BaSrF4 (space group R-3m, rhombohedral), (11-20) face, 8.6-Å-thick slab by HSE06@PBE -> calculated smallest direct gap 7.467 eV
Sn2GeSeTe2 (space group P21/m, monoclinic), (010) face, 8.7-Å-thick slab by HSE06@PBE -> ionization potential 4.81 eV
SnSi2Ge3 (space group I-4m2, tetragonal), (100) face, d_slab = 8.2 Å, hydrogen termination by DFT (PBEsol) -> calculated smallest direct gap 0.799 eV
Laves phase CsBi2, Cd-for-Bi substitution (Cd_{Bi}), 1 of 16 replaced by rev-vdW-DF2 (remark: doubtful) -> density of states within about 0.4 eV of the Fermi level 0.375 states/eV per atom
β-NiAs2, (010) face, 11.5-Å-thick slab by PET-OMat-S (machine-learned potential) -> surface energy 0.91 J/m²
zinc-blende FeN (space group F-43m), (110) surface, 7.5 Å film by DFT (PBE) -> calculated band gap 0.00 eV
TiBiFe2O6 (space group R3) by WC (remark: not the ground state) -> calculated band gap 0.00 eV
CuPt-ordered Ga2AsSb (space group R3m), S substituting for As, 1 in 7 by DFT (PBEsol) -> substitution energy 0.21 eV